First-principles data

When the reaction Si-O + HBr → Si-Br + H-O of one molecule with one Si-O bond in amorphous SiOCN (hydrogen content 11 at.%, cell composition Si40O40N18C10H14) (selected typical bond: 1.62 Å, target Si coordination: 3 O and 1 N, leaving O coordination: 2 Si, bond angle at that O: 120°, reported for the reaction's final state) is calculated with r2SCAN+rVV10 (remark: the glass is a bond-switching model; the attacked bond doesn't fully break), the distance of the departing oxygen atom from the attacked silicon atom is 1.80 angstrom, the distance of the molecule's bromine atom from the attacked silicon atom is 2.46 angstrom, the d(Br_molecule–H_transferred) is 3.75 angstrom and the distance between the leaving O and the transferred H is 0.99 angstrom.